Calculated properties

α-cristobalite SiO2(101) with 4.9 single silanols per nm², band of the antisymmetric deformation of CH3 bonded to Hf (2 modes per cell) at the reacting site after the step O-H* + Hf(MeCp)2Me(OMe) → O-Hf(MeCp)2Me* + MeOH, 1.6 nm² cell by DFT (PBEsol) (remark: not checked against measurements; the product may have lower forms; rough, from few k-points) → IR band intensity per simulation cell (sum over both field directions parallel to the surface) 2.0 km/mol
pristine β-Ga$_{2}$O$_{3}$(010), band of the antisymmetric C-H stretch of CH3 bonded to N (the higher in wavenumber of 2 such; 2 modes per cell) at the reacting site after the step SiMe3(NMe2) → SiMe3* + NMe2*, A$_{cell}$ = 1.4 nm² by rev-vdW-DF2 (remark: not checked against measurements; the product may have lower forms) → infrared intensity per cell for polarization perpendicular to the surface 5.7 km/mol